tetragonal BaTiO3 [P4mm], neutral Ti vacancy, 30-atom cell by DFT (PBE) => mean radial displacement of the defect's first coordination shell (positive outward) 0.232 Å, maximum change in position of a host atom 0.447 Å
Cs2CuF6 [Fm-3m], neutral Cs vacancy, 36-atom cell by DFT (PBEsol) => mean radial displacement of the defect's first coordination shell (positive outward) 0.089 Å, maximum change in position of a host atom 0.102 Å
MoReSn2S8 [P3m1], neutral S vacancy (site 2 of 8), 36-atom cell by PBE+D3(BJ) => mean radial displacement of the defect's first coordination shell (positive outward) -0.101 Å, maximum change in position of a host atom 0.163 Å
ordered Si0.5Ge0.375Sn0.125 [R3m, No. 160], Si_Ge^{0} defect (site 2 of 3), 32-site supercell by DFT (PBE) => mean radial displacement of the defect's first coordination shell (positive outward) -0.036 Å, maximum change in position of a host atom 0.046 Å
ordered Ni3Ge0.5Si0.5 [P4/mmm, No. 123], Ge_Ni^{0} defect (next to 8 Ni and 4 Si), 32-site supercell by DFT (PBE) => mean radial displacement of the defect's first coordination shell (positive outward) 0.028 Å, maximum change in position of a host atom 0.158 Å
ordered W0.5Mo0.5N [Cm, No. 8], v_Mo^{0} defect (site 2 of 2), 24-site supercell by DFT (PBEsol) => mean radial displacement of the defect's first coordination shell (positive outward) 0.026 Å, maximum change in position of a host atom 0.106 Å
MoRu3 [P63/mmc], neutral Ru vacancy, 24-atom cell by r2SCAN meta-GGA => mean radial displacement of the defect's first coordination shell (positive outward) -0.012 Å, maximum change in position of a host atom 0.050 Å
TiHf2NbO8 [C2/m], neutral Hf vacancy, 36-atom cell by DFT-LDA => mean radial displacement of the defect's first coordination shell (positive outward) 0.127 Å, maximum change in position of a host atom 0.209 Å
ZrSnC2 (zirconium tin carbide) [P3m1, No. 156], v_C^{0} defect (site 4 of 8), 48-site supercell by DFT (PBE) => mean radial displacement of the defect's first coordination shell (positive outward) 0.004 Å, maximum change in position of a host atom 0.055 Å
niobium phosphide [I41md, No. 109], v_Nb^{0} defect, 36-site supercell by r2SCAN meta-GGA => mean radial displacement of the defect's first coordination shell (positive outward) -0.007 Å, maximum change in position of a host atom 0.061 Å
eta2-CuAl, Cu_Al^{0} defect (next to 5 Al and 6 Cu), 30-site supercell by DFT (PBE) => mean radial displacement of the defect's first coordination shell (positive outward) -0.029 Å, maximum change in position of a host atom 0.130 Å
LaFe4P12 (lanthanum iron phosphide) [Im-3, No. 204], v_P^{0} defect, 34-site supercell by DFT (PBE) => mean radial displacement of the defect's first coordination shell (positive outward) 0.142 Å, maximum change in position of a host atom 0.256 Å
ordered In0.6Ga0.4P0.4As0.6 [R3m, No. 160], v_Ga^{0} defect (next to 1 As and 3 P), 30-site supercell by r2SCAN meta-GGA => mean radial displacement of the defect's first coordination shell (positive outward) -0.572 Å, maximum change in position of a host atom 2.128 Å
LuNi4Sn intermetallic [F-43m, No. 216], Lu_Ni^{0} defect, 24-site supercell by DFT (PBE) => mean radial displacement of the defect's first coordination shell (positive outward) 0.059 Å, maximum change in position of a host atom 0.127 Å
ordered Hf0.75Zr0.25O2 [P1, No. 1], v_O^{0} defect (site 1 of 8), 36-site supercell by DFT (PBEsol) => mean radial displacement of the defect's first coordination shell (positive outward) -0.008 Å, maximum change in position of a host atom 0.067 Å
TaMoSe4 (tantalum molybdenum selenide) [P-6m2, No. 187], v_Mo^{0} defect, 24-site supercell by PBE+D3(BJ) => mean radial displacement of the defect's first coordination shell (positive outward) -0.049 Å, maximum change in position of a host atom 0.070 Å
In6P3As2Sb [P-4m2, No. 115], As_In^{0} defect (site 1 of 3), 24-site supercell by DFT (PBEsol) => mean radial displacement of the defect's first coordination shell (positive outward) -0.045 Å, maximum change in position of a host atom 0.064 Å
Sr4Bi3 intermetallic [I-43d, No. 220], Sr_Bi^{0} defect, 28-site supercell by DFT-LDA => mean radial displacement of the defect's first coordination shell (positive outward) 0.349 Å, maximum change in position of a host atom 0.376 Å
MnP-type platinum silicide, v_Pt^{0} defect, biaxial ε_∥ = -2% on (001), 32 atoms/cell by DFT (PBEsol) => mean radial displacement of the defect's first coordination shell (positive outward) -0.105 Å, maximum change in position of a host atom 0.224 Å
RbZn4As3 (rubidium zinc arsenide) [P4/mmm, No. 123], v_Zn^{0} defect, 32-site supercell by r2SCAN meta-GGA => mean radial displacement of the defect's first coordination shell (positive outward) -0.022 Å, maximum change in position of a host atom 0.195 Å
zinc blende zirconium carbide [F-43m, No. 216], v_Zr^{0} defect, 32-site supercell by r2SCAN meta-GGA => mean radial displacement of the defect's first coordination shell (positive outward) 0.353 Å, maximum change in position of a host atom 0.353 Å
ordered Ge0.2Si0.8C [P3m1, No. 156], Ge_Si^{0} defect (site 4 of 4), 40-site supercell by DFT (PBEsol) => mean radial displacement of the defect's first coordination shell (positive outward) 0.059 Å, maximum change in position of a host atom 0.069 Å
ordered Zr0.25Ti0.75N [Pm-3m, No. 221], Ti_Zr^{0} defect, 32-site supercell by r2SCAN meta-GGA => mean radial displacement of the defect's first coordination shell (positive outward) -0.052 Å, maximum change in position of a host atom 0.052 Å
MgZn5S4Te2 [P3m1], neutral Zn vacancy (site 4 of 5), 36-atom cell by DFT (PBEsol) => mean radial displacement of the defect's first coordination shell (positive outward) -0.249 Å, maximum change in position of a host atom 0.295 Å
zirconia [Pbcn, No. 60], v_Zr^{0} defect, 24-site supercell by DFT (PBE) => mean radial displacement of the defect's first coordination shell (positive outward) 0.214 Å, maximum change in position of a host atom 0.422 Å
NiSi3P4 [I-42m, No. 121], Ni_Si^{0} defect (site 2 of 2), 32-site supercell by r2SCAN meta-GGA => mean radial displacement of the defect's first coordination shell (positive outward) -0.052 Å, maximum change in position of a host atom 0.065 Å
ordered SnS0.5Se1.5 [P-1, No. 2], S_Se^{0} defect (site 2 of 3), 24-site supercell by PBE+D3(BJ) => mean radial displacement of the defect's first coordination shell (positive outward) -0.021 Å, maximum change in position of a host atom 0.040 Å
ordered Mg0.25Cd0.25Zn0.5O [P3m1, No. 156], v_O^{0} defect (next to 4 Zn), 32-site supercell by DFT (PBEsol) => mean radial displacement of the defect's first coordination shell (positive outward) -0.146 Å, maximum change in position of a host atom 0.312 Å
ordered Si0.5Ge0.25Sn0.25 [Pmm2, No. 25], v_Ge^{0} defect, biaxial ε_∥ = -2.4% on (001) ≡ {001}_tet, 32 atoms/cell by DFT (PBE) => mean radial displacement of the defect's first coordination shell (positive outward) -0.324 Å, maximum change in position of a host atom 0.492 Å
LaAlSi (lanthanum aluminum silicide) [I41md, No. 109], Si_Al^{0} defect, 30-site supercell by DFT (PBE) => mean radial displacement of the defect's first coordination shell (positive outward) -0.027 Å, maximum change in position of a host atom 0.064 Å
GeSi2N4 [Pm], neutral N vacancy (site 7 of 8), 28-atom cell by DFT (PBE) => mean radial displacement of the defect's first coordination shell (positive outward) -0.090 Å, maximum change in position of a host atom 0.155 Å
TiSiC2 [P3m1, No. 156], v_C^{0} defect (site 8 of 8), 48-site supercell by DFT (PBE) => mean radial displacement of the defect's first coordination shell (positive outward) -0.030 Å, maximum change in position of a host atom 0.103 Å